Computed values

According to rigid-ion Morse (force field), MgZnSnSiO$_6$ (R3) has a bulk modulus of 154 GPa.

According to PBEsol+D3(BJ), the (001) face of GeSiO$_4$ (P2$_1$) (14.3 Å thick film) has an EA of 5.4 eV.

At the PBEsol level, KTl$_2$Li$_3$I$_3$Br$_3$ (Cm) shows a static dielectric constant κ of 17.

At the r²SCAN level, the (010) face of GeSi$_2$N$_4$ (P2$_1$/m) (5.9 Å thick film) (remark: doubtful: it includes the strain energy of another functional's geometry) shows a surface energy of 2.6 J/m2.